Simulation summary

With PBEsol, we obtain for CdAlGaS4 (I-4) (-3% biaxial strain in the (110) plane, other dimensions held) an average nearest-neighbor distance of 2.289 Å.